Calculated properties

## hydroxylated monoclinic ZrO2(-111), with 4.5 bridging OH per nm², I atom (bonded to Zr of the surface; accepting 2 H bonds from O) of reacted HI (split into I (on Zr) and H (on O)), coverage 0.75 per nm²
r2SCAN ΔSCF on r2SCAN+rVV10 geometries results
remark: its lab check passed, but had no case like this; other products may be lower
I 3d5/2 core ionization energy (relative to the vacuum level of the surface with no adsorbate, calibrated using one experimental peak): 623.70 eV

## bare (010) surface of NiSi (space group Pnma, b < a and b < c), I atom (bonded to Ti, and to 2 Ni of the surface) of intact adsorbed TiI4, adsorbed at a surface density of 0.89 × 10¹⁴ per cm²
RPBE ΔSCF on r2SCAN+rVV10 geometries results
remark: its lab check passed, but had no case like this; the thin slab distorts; the surface is metastable, as it has a lower form; partly dissociated, with a bond stretched by over 18%; at best metastable, as a reacted form is lower
BE(I 3d5/2) relative to the Fermi edge with single-line experimental calibration: 619.57 eV

## bare Cu2O(111), I atom (in H2ISi; bonded to Si, and to Cu of the surface) of reacted SiH2I2 (split into H2ISi (on Cu and O) and I (on Cu)), coverage 0.81 per nm²
PBEsol ΔSCF on r2SCAN+rVV10 geometries results
remark: its lab check passed, but had no case like this; another termination may be more stable; the surface is metastable, as it has a lower form; includes a rearrangement of the slab; other products may be lower
I 3d5/2 core ionization energy (relative to the vacuum level of the surface with no adsorbate, calibrated using one experimental peak): 625.76 eV

## surface-hydroxylated m-HfO$_{2}$($\bar{1}$11) (2.3 OH_t and 2.3 OH_br per nm²), I atom (bonded to Hf of the surface) of intact adsorbed SiI4, adsorbed at a surface density of 0.76 × 10¹⁴ per cm²
r2SCAN ΔSCF on r2SCAN+rVV10 geometries results
remark: its lab check passed, but had no case like this; partly dissociated, with a bond stretched by over 18%; at best metastable, as a reacted form is lower
I 3d5/2 core ionization energy (relative to the vacuum level of the surface with no adsorbate, calibrated using one experimental peak): 624.02 eV

## Co(0001) (clean surface), I atom (bonded to C, and to 2 Co of the surface) of intact adsorbed EtI, adsorbed at a surface density of 1.19 × 10¹⁴ per cm²
PBEsol ΔSCF on r2SCAN+rVV10 geometries results
remark: its lab check passed, but had no case like this; at best metastable, as a reacted form is lower
BE(I 3d5/2) relative to the Fermi edge with single-line experimental calibration: 620.53 eV

## hydroxylated alpha-phase Al$_{2}$O$_{3}$ (0001) with 15.3 × 10¹⁴ bridging OH groups per cm², I atom (bonded to In; accepting 2 H bonds from O; one of 3 alike) of intact adsorbed InI3, adsorbed at a surface density of 0.73 × 10¹⁴ per cm²
PBEsol ΔSCF on r2SCAN+rVV10 geometries results
remark: its lab check passed, but had no case like this
I 3d5/2 core ionization energy (relative to the vacuum level of the surface with no adsorbate, calibrated using one experimental peak): 623.34 eV

## Rh(111) (clean surface), I atom (bonded to H, and to 3 Rh of the surface) of intact adsorbed HI, adsorbed at a surface density of 1.01 × 10¹⁴ per cm²
RPBE ΔSCF on r2SCAN+rVV10 geometries results
remark: its lab check passed, but had no case like this; at best metastable, as a reacted form is lower
BE(I 3d5/2) relative to the Fermi edge with single-line experimental calibration: 620.78 eV